Crystal	Symmetry	System	Functional	Remark	Surface energy γ [J/m2]
Pd₂Au₅Ag₂ intermetallic	C2/m, #12	(100)-oriented surface, thickness t = 8.5 Å	PBEsol	-	1.49
SrPt₃Si₂ (strontium platinum silicide)	P6₃/mmc, #194	(10-10)-oriented surface, thickness t = 10.9 Å	r²SCAN+SOC	doubtful: it includes the strain energy of another functional's geometry	1.54
Pd7GaAs2	I4/mmm	(100) surface, 3.9 Å film	PBEsol	-	1.30
orthorhombic NbO₃Sr	-	(100)-oriented surface, thickness t = 11.3 Å	SevenNet-0 (machine-learned potential)	-	0.90